formula, case, functional, remark, result
baddeleyite-type hafnia, "O self-interstitial paired with a Nb atom occupying a Hf lattice site, charge -2, spin 1/2, about C1 symmetry, nucleus: O with 2 Hf at 2.07 to 2.16 Å, 1 Nb at 2.08 Å and 2 O at 2.31 to 2.37 Å, part of the defect, 2.08 Å from the atom with the most spin", r2SCAN on HSE06 geometries, -, quadrupolar coupling constant χ of oxygen-17 2.09 MHz; Voronoi spin population of the atom 0.031 electrons
C-type yttria, "O vacancy paired with a Ge atom occupying an Y lattice site, charge 0, spin 1/2, on the Y site with 6 O at a mean 2.28 Å, about C1 symmetry, nucleus: O with 4 Y at 2.21 to 2.35 Å, 3.86 Å from the atom with the most spin", DD-PBE0 on HSE06 geometries, "this charge is never the stable one; the sign means little, as η is near 1", quadrupolar coupling constant χ of oxygen-17 0.80 MHz
alpha-aluminum oxide, "Zr atom occupying an Al lattice site paired with a F atom occupying an O lattice site, charge +1, spin 1/2, about C1 symmetry, nucleus: O with 3 Al at 1.83 to 1.99 Å and 1 Zr at 2.16 Å, 2.16 Å from the atom with the most spin", r2SCAN on HSE06 geometries, -, quadrupolar coupling constant χ of oxygen-17 2.54 MHz; Voronoi spin population of the atom 0.054 electrons
monoclinic zirconium dioxide, "Ti atom occupying a Zr lattice site paired with a C atom occupying an O lattice site, charge +1, spin 1/2, on the O site with 3 Zr at a mean 2.09 Å, about C1 symmetry, nucleus: O with 1 C at 1.37 Å, 1 Ti at 2.06 Å and 2 Zr at 2.38 to 2.61 Å, 1.37 Å from the atom with the most spin", r2SCAN on HSE06 geometries, this charge is never the stable one, quadrupolar coupling constant χ of oxygen-17 -6.64 MHz; Voronoi spin population of the atom 0.112 electrons